First-principles data

one In adatom at the A step of Re(0001), the step with a square microfacet by transition-state theory on r2SCAN+rVV10 (remark: this method missed its lab check on barriers) -> k_hop,down per path (T = 25 °C) 1.1e+09 s⁻¹, k_hop,down per path (T = 100 °C) 4.3e+09 s⁻¹, k_hop,down per path (T = 250 °C) 2e+10 s⁻¹, k_hop,down per path (T = 400 °C) 4.8e+10 s⁻¹
MgZn3Se4 (P-43m), Au on Zn's site, an ordered alloy by HSE06 hybrid DFT (remark: a lower state may be missing) -> ZPL (e⁻ capture at q = 0) 1.75 eV, relaxation energy E_rel (electron capture, initial charge 0) 0.27 eV, average vibrational quantum for electron capture by a centre of charge 0 24 meV, lower limit on the Huang–Rhys factor for electron capture by a center of charge 0 11.3, classical electron capture barrier for charge state 0 2.05 eV, luminescence band maximum for radiative capture of an electron by the defect with charge 0 1.48 eV
InP (F-43m), ordered alloy with B on 1 of 8 In sites, neutral In7BP8 cell of symmetry F-43m, in tension along [111], other stresses relaxed by r2SCAN meta-GGA (remark: the structure may change to another form before the highest stress) -> E_strain at tensile strain ε = 20.3% 182.2 meV atom⁻¹, E_strain at tensile strain ε = 21.4% 198.4 meV atom⁻¹, E_strain at tensile strain ε = 22.8% 220.6 meV atom⁻¹, E_strain at tensile strain ε = 25.3% 257.4 meV atom⁻¹
wurtzite AlN (P63mc), C on N's site next to Ti on Al's site, charge -1, spin 1/2, about Cs symmetry, nucleus: Al with 4 N at 1.85 to 1.90 Å, 3.14 Å from the atom with the most spin, mean of 2 alike by PBEsol on HSE06 geometries (remark: the isotropic part lacks core polarization) -> isotropic component of the aluminum-27 hyperfine interaction 9.57 MHz, ²⁷Al dipolar hyperfine coupling b (A∥ = a_iso + 2b) 0.80 MHz
amorphous indium-gallium oxide (1:2 In:Ga), O atom (bonded to 3 Ga; 3.01 Å from the defect) at interstitial H (charge +1; as a hydroxyl; nearest metals Ga at 2.5 Å, Ga at 2.7 Å, Ga at 2.7 Å, In at 2.7 Å and Ga at 3.3 Å) by r2SCAN meta-GGA (remark: such values missed their lab check; a learned potential made the glass) -> ¹⁷O quadrupole coupling constant (C_Q) 4.47 MHz, η (EFG) 0.51
bare Ru(0001) surface, band of the bend of CH bonded to two C and Ru (the 5th highest in wavenumber of 6 such; 7 modes per cell) at the reacting site after the step RuCp2 → C10H9Ru* + H* (RuCp2 dissociates at a C-H bond of a ring), cell area 1.0 nm² by rev-vdW-DF2 (remark: such values missed their lab check in r2SCAN+rVV10; the product may have lower forms) -> intensity-weighted mean harmonic frequency 801 cm-1
dissociation of adsorbed AlH(CH3)2 into Al(CH3)2* and H* on the Al/Ni-terminated (110) surface of NiAl at a Cp precoverage of 3.7 nm⁻², surface cell area 1.64 nm² by harmonic transition-state theory on r2SCAN+rVV10//rev-vdW-DF2 (remark: the same calculation in rev-vdW-DF2 missed its lab check on clean surfaces' barriers; the layer rearranges into a higher form than its reference, and a lower one may exist; any barrier to entering the layer is left out) -> log10 of the probability of reaction per impinging gas molecule at 300 °C, provided the layer does not block it 0.0
(101)-oriented α-cristobalite SiO2 with 4.9 × 10¹⁴ surface NH2 groups/cm², O atom (bonded to N and Si of the surface) of reacted atomic O (turned into H2NO (with NH2 from the slab, on Si)), at a coverage of 0.61/nm² by r2SCAN on r2SCAN+rVV10 geometries (remark: one of several forms of this termination; the surface is metastable, as it has a lower form; other products may be lower) -> ground-state Bader charge of O -1.03 e, Bader charge on O in the core-hole state, including the charge of the hole -0.57 e, number of electrons gained by the adsorbate on core-hole formation from Bader analysis, which overestimates the charge transfer 0.53
reaction Al(iPr-amd)I* → Al(iPr-amd)* + I* on Al/Cu-terminated θ-CuAl2(101), iPr-amd: N,N'-diisopropylacetamidinate by r2SCAN+rVV10//rev-vdW-DF2 (remark: this method puts whole depositions too far uphill) -> energy of reaction with all species adsorbed separately 0.14 eV
Si(111) covered with hydrogen except at the reacting site, band of the antisymmetric Si-H stretch of SiH2 bonded to two Si (one mode per cell) at the reacting site after the step Si2H6(g) → Si2H5* + H* (at two neighbouring top atoms (bare Si and bare Si)), cell area 1.2 nm² by r2SCAN+rVV10 (remark: the product may have lower forms) -> average length of the bonds undergoing the stretching vibration 1.490 Å, Cartesian force constant of the bonded pair projected onto the bond axis 16.2 eV/Å²
monoclinic hafnium oxide (P2_1/c, #14), Cu–Sr complex (Cu_i–Sr_Hf), charge 0, spin 1/2, about C1 symmetry, nucleus: O with 1 Cu at 1.91 Å, 2 Hf at 2.04 to 2.14 Å and 1 Sr at 2.36 Å, 1.91 Å from the atom with the most spin by r2SCAN on HSE06 geometries (remark: in a test radical the isotropic part was over 25% off the all-electron value) -> ¹⁷O A_iso -43.1 MHz, anisotropic ¹⁷O hyperfine coupling constant b (A∥ = a + 2b) -18.0 MHz
a single Sb adatom at a B step (with a triangular microfacet) of Ag(111) by DFT (PBEsol) (remark: not checked against measurements) -> adsorption energy of the adatom attached to the step from the lower terrace, free-atom reference (negative = bound) -3.786 eV
rutile titanium dioxide (P4_2/mnm, #136), substitutional Co impurity at the Ti site, spin-polarized, total moment 2 μB at charge state +1 and 1 μB at charge state 0 by r2SCAN + one-dimensional multiphonon theory with HSE06 coupling (remark: one charge is never the lowest (negative U); the same atoms are lower as another defect; one charge would lose its carrier to a band; depends on the cell's size; the host also self-traps holes; from an extrapolated curve; such values missed their lab check badly, and real capture can be far faster) -> direct multiphonon hole capture cross-section at room temperature, charge state 0 2.6e-17 cm²
m-zirconia, substitutional Tc impurity at the Zr site, charge -1, spin 1, about C1 symmetry, nucleus: Zr with 7 O at 2.06 to 2.28 Å, 3.34 Å from the atom with the most spin by PBEsol on HSE06 geometries (remark: not checked against measurements) -> ⁹¹Zr quadrupole coupling constant CQ -27.2 MHz
Co(CH2CHCH2)(CO)3 adsorbed on Co/Si-terminated CoSi(100) precovered with 2.6 N(CH3)2 per nm², 1.56 nm² cell by optB88-vdW//rev-vdW-DF2 (remark: the same calculation in rev-vdW-DF2 missed its lab check on clean surfaces; an adsorbed state may be short-lived) -> adsorption energy ΔE_ads (exothermic negative) -1.62 eV, ΔE_ads relative to the clean surface (positive = weaker adsorption) 0.32 eV
zinc-blende gallium arsenide (F-43m, #216), Te–C complex (Te_As–C_As), charge 0, atom: Ga with 1 C at 2.02 Å, 2 As at 2.49 Å and 1 Te at 2.76 Å, 2.0 Å from the defect by r2SCAN ΔSCF (remark: such values missed their lab check, which had only other elements; one k-point can split like atoms by about 0.3 eV) -> Ga 2p XPS chemical shift relative to the defect-free host 0.14 eV, initial-state Ga 2p binding-energy shift with respect to the pristine crystal 0.07 eV, ΔEB(Ga 2p) due to final-state effects (vs. the pristine host) 0.07 eV
a-InGaZnO4 with 6.9 surface OH sites per nm², band of the O-H stretch of OH bonded to Ga (one mode per cell) at the reacting site before the step O-H* + O-ZnEt* → (O)2Zn* + C2H6 (earlier: ZnEt2 binds at O-H and loses Et as C2H6), cell area 1.2 nm² by DFT (PBEsol) (remark: not checked against measurements; one small patch, and a learned potential made the glass) -> IR intensity per cell with the field normal to the surface 8.6 km/mol
Rh(CH2CHCHCH)(ads) on Rh(100) by optB88-vdW//rev-vdW-DF2 (remark: the same calculation in rev-vdW-DF2 missed its lab check) -> formation energy relative to Rh(s), CH4(g) and H2(g) 3.50 eV
hexagonal lanthanum oxide, Si–N complex (Si_La–N_O), charge +2, on the O site with 4 La at 2.37 to 2.45 Å, atom: Si with 3 O at 1.65 to 1.67 Å and 1 N at 1.77 Å, part of the defect by PBEsol ΔSCF on r2SCAN geometries (remark: such values missed their lab check; the frozen core may make Si's shifts 10 to 20% too large) -> Si 2p core-level binding energy shift relative to substitutional Si on the La site in charge state +1 -0.11 eV
C dangling bond (backed by three C, a C on a Si site of the top layer) with added SH near the interface of SiO2 on the polar faces of 4H-SiC (model 4), 1.1 Å inside 4H-SiC from interface 1, SiO2/4H-SiC on the (0001) Si face by HISS (remark: one site in one model; shallow levels aren't counted; a lower structure may be missing; the passivant also bonds to other atoms; its rebonding leaves an atom further out short of a bond; its depth differs with its charge) -> equilibrium defect charge at EF − EV = 0, referenced to the 4H-SiC valence band 2 e, q at EF = E_CBM (4H-SiC) 0.00 e
SiF4* → SiF3* + F* on a RuSi(110) slab (CsCl type, Ru/Si-terminated) with a preadsorbed F coverage of 12.3 nm⁻², surface cell area 0.97 nm² by harmonic transition-state theory on RPBE//rev-vdW-DF2 (remark: the surface itself rearranges; the layer rearranges into a lower form than its reference; an adsorbed state may be short-lived; the layer has a lower arrangement that the search missed; counts from the reactant's rearranged layer; may include a further rebuilding of the surface; the reactant is unbound in this method, so this means little) -> 200 °C forward rate constant, log10(k/s⁻¹) -17.4, 300 °C forward rate constant, log10(k/s⁻¹) -12.3, 400 °C forward rate constant, log10(k/s⁻¹) -8.8
unsupported 8-cation-layer Hf0.5Zr0.5O2 (100) slab cleaved from the tetragonal P42/nmc phase, pristine surface, alternating planes of hafnium and zirconium, indexed using lattice parameters 3.6, 3.6 and 5.2 Å by r2SCAN+rVV10 (remark: not checked against measurements; it may have no barrier to the lower form; only metastable) -> surface energy σ (mean of both faces) 1.90 J m-2, E_rel (reference: bulk monoclinic P21/c) 644.7 meV per cation, ΔE above the lowest-energy configuration found for the same film 86 meV per cation
a-In–Ga–Zn–O with cation ratio In:Ga:Zn = 2:3:1, O atom (bonded to 1 In and 3 Ga; 3.94 Å from the defect) at interstitial H (charge -1; as H on metal; nearest metals Zn at 1.7 Å, Ga at 2.0 Å, In at 2.2 Å, In at 2.3 Å and Zn at 2.9 Å) by r2SCAN meta-GGA (remark: not checked against measurements; a learned potential made the glass; usually not the lowest form at this charge; without the cell's charged background, about 0.2 eV higher per unit of positive charge; with the core hole its sign may differ) -> initial-state ΔBE(O 1s) vs. the O mean in the defect-free film 0.12 eV, initial-state oxygen 1s core-electron binding energy minus that of the same atom without the defect -0.18 eV
pristine Nb(110), ordered monolayer of the thiol C4H10S (R-SH → RS* + ½ H2, R = butyl), 5.21 molecules/nm², 2 per cell by optB88-vdW on rev-vdW-DF2 geometries (remark: this kind of calculation missed its lab check; such changes were mostly too negative; noisy by about 0.05 eV) -> overlayer-induced change in work function ΔW -2.28 eV